We ran r²SCAN on Nb replacing Li (Nb_Li) in ferroelectric TaLiO3 (R3c) (remark: this charge state isn't settled) and found that its Bader charge of the Nb atom (defect charge +2) is 2.31 e, its Bader charge of the Nb atom (defect charge +1) is 2.01 e and its Bader charge of the Nb atom (defect charge 0) is 1.72 e.